Simulation summary

Q: What does rev-vdW-DF2 give for the band of the skeletal bend at CH bonded to two C and Hf (the 2nd highest in wavenumber of 3 such; 2 modes per cell) at the reacting site after the step O-H* + Hf(MeCp)2Me(OMe) → O-Hf(MeCp)2Me* + MeOH on low-cristobalite SiO2(101) (single-silanol coverage: 4.9 nm⁻²) (1.6 nm² cell) (remark: such values missed their lab check in r2SCAN+rVV10; the product may have lower forms)?
A: The intensity-weighted band centre (harmonic) is 602 cm^-1.